crystal, case, theory, remark, segregation energy from a substitutional site in bulk Ir (negative if bound) (most stable site) [eV]
Sn at the Σ9 (114)[1-10] symmetric tilt grain boundary in fcc Ir, one solute atom per 1.25 nm², DFT-r2SCAN, this method missed its lab check, -1.17